Calculated properties

DFT (PBEsol) run on wurtzite-type Al0.83Sc0.17N with yttrium substituted on 4.17% of the cation sites, σ = 0, single SQS configuration, Al38Sc8Y2N48 finished: piezoelectrically stiffened longitudinal sound velocity along the c axis = 9.17 km s⁻¹